When the (010) surface of Mg3SSe2 (Cc) (6.2 Å film) is calculated with LDA, the E<sub>vac</sub> − E<sub>CBM</sub> is 3.55 eV.